{"compound": "lithium lutetium oxide (LiLuO2)", "space_group": "I41/amd", "system": "share: 50", "method": "HSE06 with 50% exact exchange", "band gap calculated using HSE06 with 50% Hartree–Fock exchange [eV]": 7.70}